Computed values

The reaction OH* + aniline → NHPh* + H2O on GaN(0001) with 3/4 ML OH and 1/4 ML H$_{2}$O on the top-layer Ga atoms (supercell area of 1.05 nm²) was studied in r2SCAN+rVV10 (remark: other bonds change too; the polar slab has an unscreened field; the slab has a lower form), where its Bader charge of the reacting Ga atom at the transition state equals 1.69 e, its Bader charge of the reacting O atom at the transition state equals -1.33 e, its Bader charge of the reacting N atom at the transition state equals -1.32 e and its Bader charge of the reacting H atom at the transition state equals 0.58 e.
Within r2SCAN+rVV10, the reaction Hf(NMe2)4 → Hf(NMe2)3* + NMe2* (dissociative adsorption) on adsorbate-free GaAs(110) (surface supercell of 1.35 nm²) (remark: the saddle may be that of another motion) is found to have a Bader charge of the reacting Ga atom at the transition state of 1.03 e, a Bader charge of the reacting As atom at the transition state of -1.00 e, a Bader charge of the reacting Hf atom at the transition state of 2.29 e and a Bader charge of the reacting N atom at the transition state of -1.23 e.
Within r2SCAN+rVV10, the reaction SiMe3(NMe2) → SiMe3* + NMe2* (dissociative adsorption) on bare β-Ga$_{2}$O$_{3}$(010) (surface supercell of 1.37 nm²) is found to have a Bader charge of the reacting Ga atom at the transition state of 1.88 e, a Bader charge of the reacting O atom at the transition state of -1.48 e, a Bader charge of the reacting Si atom at the transition state of 2.95 e and a Bader charge of the reacting N atom at the transition state of -1.26 e.